Calculated properties

We ran r2SCAN on Hf at the Σ13 (320)[001] symmetric tilt grain boundary in fcc Cu (substituting for Cu 1.7 Å from the boundary plane, one solute atom per 0.69 nm²) (remark: this method missed its lab check) and found that its segregation energy ΔE_seg from a bulk Cu substitutional site (negative if bound) is -0.66 eV.